cyclo[C(O)CH2CHCHCHCHCH2CH]* → cyclo[C(O)CH2CHCHCHCHCHCH]* + H* on Cu(111); RPBE//rev-vdW-DF2; activation barrier relative to the adsorbed reactant: 1.01 eV